4H-SiC (P63mc), complex of a substitutional Cl impurity at the C site and a substitutional Al impurity at the Si site, 4H polytype, charge +1, spin 1/2, on the hexagonal site of C and the hexagonal site of Si, about Cs symmetry, nucleus: Cl with 3 Si at 2.24 to 2.48 Å and 1 Al at 2.30 Å, part of the defect, 2.48 Å from the atom with the most spin
functional: r²SCAN on HSE06 geometries
³⁵Cl quadrupole coupling constant: 12.1 MHz
net spin within the atom's Voronoi cell: 0.020 electrons

α-Al2O3 (R-3c), complex of an O interstitial and a substitutional Cl impurity at the O site, charge 0, spin 1/2, about C1 symmetry, nucleus: Cl with 4 Al at 2.16 to 2.31 Å, part of the defect, 3.12 Å from the atom with the most spin
functional: hybrid DFT (HSE06)
remark: this charge is never the stable one
³⁵Cl quadrupole coupling constant: 13.3 MHz
electric field gradient asymmetry parameter: 0.84
net spin within the atom's Voronoi cell: -0.003 electrons
p-orbital spin population in the atom's PAW sphere: -0.001 electrons
d-orbital spin population in the atom's PAW sphere: -0.001 electrons

monoclinic ZrO2 (P21/c), complex of a substitutional Mg impurity at the Zr site and a substitutional Cl impurity at the O site, charge 0, spin 1/2, on the O site with 3 Zr at a mean 2.09 Å, about C1 symmetry, nucleus: Cl with 1 Mg at 2.34 Å, 3 Zr at 2.49 to 3.26 Å and 1 O at 2.50 Å, part of the defect, 2.5 Å from the atom with the most spin
functional: DD-PBE0 on HSE06 geometries
remark: this charge is never the stable one
³⁵Cl quadrupole coupling constant: -16.7 MHz
net spin within the atom's Voronoi cell: 0.109 electrons